| formula | space group | experiment | theory | result |
|---|---|---|---|---|
| YHf2N3 | P-3m1, trigonal | - | DFT (r2SCAN) | density 10.90 g/cm³; energy above the convex hull of competing phases 16 meV atom⁻¹; electronic DOS g(E_F) 0.25 per eV per atom |
| V5GaC2 | Immm | - | DFT (r2SCAN) | density 6.39 g/cm³; energy above the convex hull of competing phases 48 meV atom⁻¹; cohesive energy of the solid 5.66 eV per atom; electronic DOS g(E_F) 0.39 per eV per atom |
| InTaS2 | P-6m2, hexagonal | - | DFT (r2SCAN) | density 7.13 g/cm³; energy above the convex hull of competing phases -26 meV atom⁻¹; electronic DOS g(E_F) 0.34 per eV per atom |
| AlSiTe | R-3m | - | optB86b-vdW | density 3.72 g/cm³; energy above the convex hull of competing phases 3 meV atom⁻¹ |
| Be2TeSe | R3m | - | DFT (r2SCAN) | density 4.68 g/cm³; energy above the convex hull of competing phases 49 meV atom⁻¹; cohesive energy of the solid 3.75 eV per atom |
| Na3(BH4)2 | R-3m, rhombohedral | - | DFT (r2SCAN) | density 1.05 g/cm³; energy above the convex hull of competing phases 38 meV atom⁻¹; cohesive energy of the solid 2.96 eV per atom; electronic DOS g(E_F) 0.05 per eV per atom |
| WAl | P4/nmm, tetragonal | - | DFT (r2SCAN) | density 11.41 g/cm³; energy above the convex hull of competing phases 27 meV atom⁻¹; cohesive energy of the solid 5.90 eV per atom; electronic DOS g(E_F) 0.40 per eV per atom |
| LiGaS2 | Pna21 | density 2.94 g/cm³ (calculated X-ray density) | DFT (r2SCAN) | density 2.91 g/cm³; energy above the convex hull of competing phases -103 meV atom⁻¹; cohesive energy of the solid 3.77 eV per atom |
| Cu3AsTe4 | I-42m, tetragonal | - | DFT (r2SCAN) | density 6.08 g/cm³; energy above the convex hull of competing phases 6 meV atom⁻¹; cohesive energy of the solid 3.02 eV per atom; electronic DOS g(E_F) 0.29 per eV per atom |
| Cu3SiTe4 | I-42m, tetragonal | - | r²SCAN+rVV10 | density 5.99 g/cm³; energy above the convex hull of competing phases -9 meV atom⁻¹; cohesive energy of the solid 3.52 eV per atom; electronic DOS g(E_F) 0.48 per eV per atom |
| La4Ag2O | I4/mmm, tetragonal | - | DFT (r2SCAN) | density 6.78 g/cm³; energy above the convex hull of competing phases 49 meV atom⁻¹; cohesive energy of the solid 4.45 eV per atom; electronic DOS g(E_F) 0.81 per eV per atom |
| K2NaYF6 | Fm-3m, cubic | - | DFT (r2SCAN) | density 3.04 g/cm³; energy above the convex hull of competing phases 50 meV atom⁻¹; cohesive energy of the solid 4.77 eV per atom |
| CeCo9Ge4 | I4/mcm, tetragonal | - | DFT (r2SCAN) | density 8.63 g/cm³; energy above the convex hull of competing phases 31 meV atom⁻¹; cohesive energy of the solid 4.62 eV per atom; electronic DOS g(E_F) 0.68 per eV per atom |
| Sc2Fe | P-1, triclinic | - | DFT (r2SCAN) | density 4.07 g/cm³; energy above the convex hull of competing phases 108 meV atom⁻¹; cohesive energy of the solid 4.21 eV per atom; electronic DOS g(E_F) 0.64 per eV per atom |
| Bi5Ru2O12 | C2/m, monoclinic | - | DFT (r2SCAN) | density 8.73 g/cm³; cohesive energy of the solid 4.29 eV per atom |
| Fe7Ni5 | P4/mmm | - | DFT (r2SCAN) | density 8.37 g/cm³; energy above the convex hull of competing phases 25 meV atom⁻¹; cohesive energy of the solid 4.73 eV per atom; electronic DOS g(E_F) 0.70 per eV per atom |
| V2Mn4Al3 | P-3m1 | - | DFT (r2SCAN) | density 5.32 g/cm³; energy above the convex hull of competing phases 15 meV atom⁻¹; cohesive energy of the solid 4.01 eV per atom; electronic DOS g(E_F) 0.44 per eV per atom |
| Mg3Ga2Se6 | R3, rhombohedral | - | DFT (r2SCAN) | density 3.90 g/cm³; energy above the convex hull of competing phases 44 meV atom⁻¹; cohesive energy of the solid 3.45 eV per atom |
| AgAl5S8 | F-43m | Ag0.5Al2.5S4 (alloy, spinel, Fd-3m): density 3.26 g/cm³ (X-ray density) | DFT (r2SCAN) | density 3.20 g/cm³; energy above the convex hull of competing phases 27 meV atom⁻¹; cohesive energy of the solid 4.30 eV per atom |
| Rb3Hg4Bi2 | C2/m, monoclinic | - | r²SCAN+rVV10 | density 7.46 g/cm³; energy above the convex hull of competing phases -9 meV atom⁻¹; cohesive energy of the solid 1.53 eV per atom; electronic DOS g(E_F) 0.10 per eV per atom |
| double perovskite Ca2ScTaO6 | - | - | DFT (r2SCAN) | density 5.48 g/cm³; energy above the convex hull of competing phases -31 meV atom⁻¹; cohesive energy of the solid 6.82 eV per atom |
| BaSrFe4O7 | Cc, monoclinic | - | r²SCAN+U | density 4.88 g/cm³; energy above the convex hull of competing phases 30 meV atom⁻¹ |
| KRuP | P4/nmm, tetragonal | - | r²SCAN+rVV10 | density 3.50 g/cm³; energy above the convex hull of competing phases -51 meV atom⁻¹; cohesive energy of the solid 4.36 eV per atom; electronic DOS g(E_F) 0.34 per eV per atom |
| cobalt(II) pyrovanadate | P21/c, monoclinic | - | r²SCAN+U | density 4.28 g/cm³; energy above the convex hull of competing phases -8 meV atom⁻¹ |